First-principles data

A Fe-on-Al substitution (Fe_Al) in AlN (charge state +2, 3 unpaired electrons, free-carrier scattering neglected, defect concentration 1 × 10²⁰ cm⁻³) was studied in r2SCAN + T-matrix and Boltzmann transport (remark: this method missed its lab check on dopants that give free carriers; the defect's scattering is probably a little low; leaves out scattering by the defect's spin or reorientation; rough, as its electronic state depends on the k-points; the force constants are rough), where its κL (⊥ c, 300 K) equals 118 W/m·K and its lattice thermal conductivity along the c axis at room temperature equals 126 W/m·K.
An added O atom (bonded to 1 Al at 1.85 Å, 1 Hf at 2.02 Å and 2 Ti at 2.22 to 2.36 Å; 1.2 Å outside the electrode's outer plane) at interstitial O (1.2 Å outside the electrode's outer plane) in a stack of Ti₃AlC(001)/a-HfO₂/Ti₃AlC(001) stack was studied in PBEsol ΔSCF on r2SCAN geometries (remark: atoms' shifts narrowly missed their lab check; one small model of the interface; includes a wider rearrangement of the stack; the stack's own moments are left out; the shift's zero is unsure by a few tenths of an eV), where its O 1s BE shift (reference: mean peak position in defect-free amorphous HfO₂, 3–5.5 Å from the metal) equals -0.36 eV, its O 1s binding energy shift due to initial-state effects, taking as reference the mean line 3 to 5.5 Å from the metal in the defect-free amorphous HfO₂ layer equals 0.09 eV and its final-state relaxation contribution to the O 1s BE shift relative to the average for atoms 3 to 5.5 Å from the metal in pristine amorphous HfO₂ equals -0.45 eV.
Within BEEF-vdW on rescaled rev-vdW-DF2 geometries, atomic H adsorbed as a layer on the Si-terminated (110) face of Mo₃Si (H coverage of 10.3 atoms/nm²) (remark: the same calculation in rev-vdW-DF2 missed its lab check on pure metals) is found to have a ΔE_ads per H atom referenced to ½ H₂(g), exothermic negative of 0.00 eV.
grain boundary diffusion of W along the Σ3(111)[1-10] symmetric tilt boundary of fcc Ir was studied in DFT-r2SCAN (remark: this method missed its lab check), where its segregation energy from the Ir lattice interior, most stable bulk site as reference (negative = stable segregation) equals -0.08 eV.